Calculated properties

Crystal  Symmetry  Method  Result
Fe3Rh4Ir2  C2/m  r²SCAN  formation energy -0.08 eV/atom
YScNi2Si4  Amm2  r²SCAN  real part of the dielectric function at 633 nm 5.9; ε2 at 633 nm 17
Ti2NbO6  P-31m  r²SCAN  TCW 303 K
Cu2MnTe4  Imma  r²SCAN  Vzz(Mn) -0.17 ×10²¹ V/m²; EFG asymmetry parameter η at the Mn site 0.98; magnitude of CQ(Mn) 1.36 MHz; highest ν_NQR(Mn) 0.360 MHz
Cs5AtBr4  Immm  r2SCAN shifted to the HSE06 gap + spin-orbit coupling  static refractive index n(0) 1.67; optical dielectric constant 2.77; RI at 589 nm 1.70; long-wavelength Δn 0.003; birefringence at 589 nm 0.003; constringence 27
C11H13FO4  C2  r2SCAN+rVV10  energy spacing of the two uppermost valence bands 0.00 eV
CaZn2F6  P-31m  r2SCAN shifted to the HSE06 gap  absorption threshold for vertical transitions at α = 1 μm⁻¹ 8.00 eV; calculated absorption onset relative to the band gap 0.74 eV; absorption threshold for vertical transitions at α = 10 μm⁻¹ 8.98 eV; 589 nm absorption coefficient due to k-conserving transitions 0.00 per μm; ideal solar cell efficiency η (thickness L = 0.5 μm, direct absorption) 0.0 %
Sc3Rh2Sn  P4/mmm  r²SCAN  absorption cross section per unit volume of a small sphere in water from 400 to 700 nm 16 μm²/μm³; absorption cross section per unit volume of a small sphere in water from 700 to 1350 nm 5.2 μm²/μm³